First-principles data

compound & space group & system & measured & method & remark & result \\
\hline
BaBiO2(NO3) & #8 & (13-1) face & - & r2SCAN+rVV10 & - & specific surface energy 0.5 J m-2 \\
CuCrTeO6 & #34 & (110) face & - & r2SCAN+U & - & workfunction 6.8 eV \\
TiP-type ZrAs & P63/mmc & (10-12) surface & - & r2SCAN+rVV10 & - & specific surface energy 1.6 J m-2 \\
zincblende BeS & #216 & Li_Be & - & derived from HSE06, and from the study of a defect (r2SCAN, against HSE06's band edges, with one trapped carrier's self-interaction removed) & - & energy separation between the dopant's acceptor level and the closer band edge 0.68 eV \\
Mn2VO5 & #62 & Vac_V (q = 0) & - & r2SCAN+U & - & net magnetic moment of the vacancy supercell relative to the pristine supercell -1 μB \\
BiIn11W12O48 & #65 & - & - & r2SCAN+U & - & shear modulus 89 GPa; E 233 GPa \\
Al2Ge2O7 & C2/c & (11-1) surface & - & G0W0 from r2SCAN, with the vacuum from r2SCAN & - & G0W0 electron affinity of the most stable surface 2.97 eV; ionisation potential of the most stable crystal face from one-shot GW 9.99 eV \\
ordered ScSe0.2S0.8 & #166 & - & - & PBEsol & - & density 4.09 g/cm^3; energy relative to competing phases 38 meV atom⁻¹; total DOS at the Fermi energy 0.57 per eV per atom \\
MnZnGe & P4/nmm & - & - & r2SCAN & the magnetic order is undecided & magnetic moment per atom 0.0 μB/atom \\
YTaC2 & R-3m & - & - & r2SCAN+rVV10 & - & mean atomic volume 13 Å³/atom \\
Sr3Nb4O12 & #204 & (310) face & - & r2SCAN & - & specific surface energy 1.4 J m-2 \\
MnZn & #227 & - & Mn0.50Zn0.50 (alloy, β1, CsCl type, Pm-3m): ordered moment = 3.4 μB (for Mn, canted, total Mn moment, neutron diffraction) & r2SCAN & - & maximum local moment m_max 3.69 μB; μ_0M_s 0.00 T; Fermi-level spin polarization magnitude 0.00 %; energy change from FM to the most stable non-FM ordering -381 meV per magnetic atom \\
Cs16NaAg7Nd8Br48 & #225 & - & - & HSEsol & 4f levels left out & theoretical band gap 4.5 eV \\
Hg3TeS2 & #5 & carriers: holes & - & HSE06 with spin-orbit coupling where it matters, at 300 K & - & HSE06 density-of-states hole mass mdh 0.77 m₀ \\
Pu2C3-type Th2C3 & - & - & - & r2SCAN & - & enthalpy of formation -0.4 eV per atom \\
TbTaO4 & #15 & (010) face & - & the study of adsorption in HSE06+D4 (starting from r2SCAN's structures) & - & OH adsorption energy (HSE06+D4) 2.09 eV \\
Tm6CoBi2 & #189 & (0001) face & - & r2SCAN & - & specific surface energy 1.1 J m-2 \\
Dy5Bi4Te & #87 & - & - & r2SCAN & - & mean atomic volume 31 Å³/atom \\
Ag8Ga7BO16 & C2/m & - & - & r2SCANh & - & mean atomic volume 11 Å³/atom \\
pyrochlore Sm2Zr2O7 & - & - & - & r2SCAN, harmonic & - & lowest zone-center optical phonon frequency from r2SCAN (imaginary modes shown as negative) 42 1/cm; highest Γ-point phonon frequency without LO-TO splitting (r2SCAN) 763 1/cm; lowest cell-doubling phonon frequency (r2SCAN, negative if imaginary) 43 1/cm; largest imaginary phonon frequency (r2SCAN, given as negative, 0 if none) 0 1/cm; highest frequency in the r²SCAN phonon dispersion 774 1/cm; avg. phonon freq. (DFT, r2SCAN) 320 1/cm \\
Y3Ni6Sn5 & Immm & - & - & r2SCAN & - & enthalpy of formation -0.5 eV per atom \\
Li4NiFe3(PO4)4 & Pm & neutral O vacancy & - & r2SCAN+U & - & net magnetic moment of the vacancy supercell relative to the pristine supercell 0.00 μB \\
La8RuV7O32 & #1 & - & - & HSE06 & the magnetic order is undecided & maximum local moment m_max 0.46 μB; μ_0M_s 0.02 T \\
ZrGaGe & #63 & - & - & r2SCAN & - & shear modulus 74 GPa; E 183 GPa \\
Na2GeTeO6 & P-31c & - & - & HSE06+D3 & - & magnetic moment per atom 0.0 μB/atom \\
Mo2Co3Si Laves phase & - & (0001) face, slab: large & - & BEEF-vdW, on RPBE's structures & - & BEEF-vdW adsorption energy of NH3 -1.12 eV \\
Ba3Co2O7 & Ccce & - & - & HSE06 & - & theoretical band gap 1.2 eV \\
Y16Mo15SbO48 & P-1 & (211) surface & - & r2SCAN+U & - & specific surface energy 1.6 J m-2 \\
langasite-type Ca3Al3NbSi2O14 & - & - & - & HSE06 with spin-orbit coupling where it matters, over all directions & - & electron effective mass m* 3.54 m₀ \\
Pr15SbI16O80 & #5 & - & - & r2SCAN & - & enthalpy of formation -1.5 eV per atom \\
Pr2Zr3O8Br2 & Pbcn & (010) surface & - & r2SCAN & - & specific surface energy 0.6 J m-2 \\
TiMnSi2 & #55 & - & - & r2SCAN & - & magnetic moment per atom 0.0 μB/atom \\